First-principles data

Formula, Symmetry, System, Theory, Remark, Formation energy [eV]
Ba2Rh, P-3m1, "neutral H interstitial, 36-atom cell, Rh-rich", DFT-LDA, doubtful: it includes the strain energy of another functional's geometry, -1.14